DFT results

LDA predicts that BeZnSTe (space group R3m) (+1.6% uniaxial strain along [0001], other dimensions held) has a computed Eg (direct) of 0.913 eV.

PBEsol predicts that HfZrTi₂Si₂ (space group Cm, #8) has a formation energy of -0.74 eV/atom.

r2SCAN gives Sc₃In₂YN₆ (space group Amm2, #38) a volume of 12.4 A^3/atom.

HSE12s predicts that BiGaSe₂Te (space group P2₁/m, #11) (under an applied pressure of 3 GPa) has a computed Eg (direct) of 0.727 eV.